compound & symmetry & case & functional & remark & result \\
\hline
Ga-Zn-O in the amorphous phase (Ga:Zn at. ratio 5:1) & - & O atom (neighbours Ga at 1.83 Å (which has 4 O), Ga at 1.88 Å (5 O), Zn at 2.04 Å (5 O), Ga at 2.13 Å (5 O)), melt-quench model no. 6, without defects & HSE06 ΔSCF on r2SCAN geometries & not checked against measurements; a learned potential made the glass & O 1s BE shift vs. mean O BE of the defect-free film -0.03 eV \\
hexagonal La₂O₃ & - & F_{O}-Y_{La} associate, charge +1, on the O site with 6 La at 2.73 Å, atom: O with 1 Y at 2.20 Å and 3 La at 2.37 to 2.45 Å, 2.2 Å from the defect & PBEsol ΔSCF on r2SCAN geometries & such values missed their lab check & oxygen 1s core-electron binding energy minus its value at the same site in the defect-free lattice 0.19 eV; ΔE_B(O 1s) relative to the perfect-crystal O site average 0.32 eV \\
amorphous ZrO2 on amorphous Al2O3 & - & O atom (bonded to 3 Zr at 2.07 to 2.24 Å; 2.3 Å from the defect's centre; 4.7 Å into the amorphous ZrO2 from the other interface) at an O vacancy (charge +2; 5.5 Å into the amorphous ZrO2 from the interface) in a stack & HSE06 ΔSCF & atoms' shifts narrowly missed their lab check; one small model of the interface; includes a wider rearrangement of the stack & ΔE_B(O 1s) referenced to the average line position inside the a-ZrO₂ layer without the defect 0.46 eV \\
amorphous Al2O3 on amorphous In3GaZn2O8 & - & O atom (bonded to 3 Al at 1.77 to 1.88 Å; 2.4 Å from the defect's centre; 2.7 Å into the amorphous Al2O3 from the interface) at an O vacancy (charge +2; 3.3 Å into the amorphous Al2O3 from the interface) in a stack & PBEsol ΔSCF on HSE06 geometries & atoms' shifts narrowly missed their lab check; one small model of the interface; includes a wider rearrangement of the stack & ΔE_B(O 1s) referenced to the average line position inside the a-Al₂O₃ layer without the defect 1.08 eV; O 1s core-level shift in the initial-state approximation, relative to the average for atoms inside the amorphous Al₂O₃ in the absence of the defect 1.17 eV; O 1s CLS, screening part (ref. mean line inside defect-free a-Al₂O₃) -0.09 eV \\
zircon-type HfSiO₄ & - & V_{O}-Hᵢ associate, charge +1, atom: O with 1 Si at 1.61 Å and 2 Hf at 2.19 to 2.23 Å, 2.4 Å from the defect & PBEsol ΔSCF on r2SCAN geometries & such values missed their lab check; the H fills the vacancy & O 1s BE shift vs. pristine crystal 0.59 eV \\
orthorhombic Hf0.5Zr0.5O2(100) on amorphous SiO2 & - & O atom (bonded to 2 Si at 1.65 to 1.68 Å and 1 La at 2.48 Å; bonded to the added La; 0.6 Å into the amorphous SiO2 from the interface) at an O vacancy with 2 La in place of Hf and Zr beside it (charge 0; 0.8 Å into the orthorhombic Hf0.5Zr0.5O2 from the interface) in a stack & r2SCAN ΔSCF on HSE06 geometries & atoms' shifts narrowly missed their lab check; one small model of the interface; the alloy is an ordered stand-in; includes a wider rearrangement of the stack; atoms move off their sites & XPS binding-energy shift of O 1s from the same atom's defect-free value -0.06 eV \\
Ga-Zn-O in the amorphous phase (Ga:Zn at. ratio 2:1) & - & O atom (neighbours Ga at 1.86 Å (which has 4 O), Zn at 2.01 Å (4 O), Zn at 2.06 Å (4 O), Zn at 2.15 Å (4 O); 2.42 Å from the defect) at an O vacancy (charge +2; the missing O was bonded to 2 Ga and 1 Zn; nearest metals Zn at 1.9 Å, Ga at 2.5 Å, Ga at 2.8 Å, Ga at 2.8 Å and Ga at 3.2 Å) & r2SCAN ΔSCF & not checked against measurements; a learned potential made the glass; without the cell's charged background, about 0.2 eV higher per unit of positive charge & O 1s BE shift vs. mean O BE of the defect-free film 0.48 eV \\
a-InGaZnO (In:Ga:Zn = 2:2:1) & - & hydroxyl's O at interstitial H (charge +1) & r2SCAN ΔSCF & a learned potential made the glass; without the cell's charged background, about 0.2 eV higher per unit of positive charge; some sites include a lasting rearrangement of the glass & mean O 1s binding energy of 33 sites minus that of all O atoms in the defect-free film 1.37 eV; ΔBE(O 1s) relative to the O mean in the defect-free film (min of 33 sites) 0.33 eV; maximum ΔE_B(O 1s) over 33 sites, referenced to the mean for O in the defect-free film 2.24 eV \\
a-InGaZnO₄ model prepared by cooling at 270 K/ps & - & O atom (neighbours Zn at 1.94 Å (which has 4 O), Zn at 2.05 Å (4 O), In at 2.07 Å (5 O), Zn at 2.13 Å (4 O); 1.94 Å from the defect) at an O vacancy (charge +2; the missing O was bonded to 1 In, 1 Ga and 1 Zn; nearest metals Zn at 1.9 Å, In at 2.2 Å, Zn at 2.5 Å, Ga at 3.1 Å and Zn at 3.4 Å) & LAK ΔSCF on r2SCAN geometries & not checked against measurements; a learned potential made the glass; includes a lasting rearrangement of the glass; without the cell's charged background, about 0.2 eV higher per unit of positive charge & O 1s BE shift vs. mean O BE of the defect-free film 0.15 eV \\
α-cristobalite SiO2(101) with 4.9 single silanols per nm² & - & O atom (in Cl2H2O2V; bonded to H and V; accepting an H bond from O; one of 2 alike) of the adsorbed product of the step O-VOCl2* + H2O → O-VCl2(OH)2* (earlier: VOCl3 binds at O-H and loses Cl as HCl), coverage 0.61 per nm² & PBEsol ΔSCF on r2SCAN+rVV10 geometries & not checked against measurements; the product may have lower forms & O 1s binding energy shift relative to O bonded to V in gas-phase VOCl₃ -1.06 eV \\
monoclinic ZrO2 & P21/c & F on O's site next to Mg on Zr's site, charge -1, on the O site with 3 Zr at 2.05 to 2.16 Å, atom: O with 2 Zr at 1.98 to 2.10 Å and 1 Mg at 2.02 Å, 2.0 Å from the defect & HSE06 ΔSCF on r2SCAN geometries & such values missed their lab check & oxygen 1s core-electron binding energy minus its value at the same site in the defect-free lattice -0.63 eV; ΔE_B(O 1s) relative to the perfect-crystal O site average -0.88 eV \\
amorphous HfO2 on amorphous In3GaZn2O8 & - & O atom (bonded to 2 In at 2.15 to 2.17 Å and 2 Hf at 2.22 to 2.33 Å; 4.5 Å from the defect's centre; 0.8 Å into the amorphous In3GaZn2O8 from the interface) at an O vacancy (charge +2; 0.1 Å into the amorphous HfO2 from the interface) in a stack & HSE06 ΔSCF & atoms' shifts narrowly missed their lab check; one small model of the interface; includes a wider rearrangement of the stack; atoms move off their sites & ΔE_B(O 1s) referenced to the average line position inside the a-In₃GaZn₂O₈ layer without the defect 0.28 eV \\